According to DFT-PBEsol, the FeMn5(010) surface [No. 65] (10.6 Å film) (remark: doubtful) has an E_vac − E_F of 4.8 eV.
According to DFT-HSE06, the RhScAs(10-10) surface [No. 189] (5.7 Å film) has an E_vac − E_F of 3.6 eV.
According to DFT-r2SCAN, the Pd4Pt(110) surface [No. 87] (13.0 Å film) has an E_vac − E_F of 4.8 eV.
According to DFT-HSE06, the Cu8Ge(100) surface [No. 139] (15.3 Å film) has an E_vac − E_F of 4.2 eV.